DFT results

Crystal	Space group	Functional	Total magnetic moment per atom [Bohr magnetons per atom]
AlTiZrSc	P4/nmm	r2SCAN meta-GGA	0.00
Tl4Mn3InF12	Im-3m	r2SCAN+U	0.00
ScY5	P-62m	r2SCAN meta-GGA	0.69
Ti8BaO16	C2/c	r2SCAN+U	0.00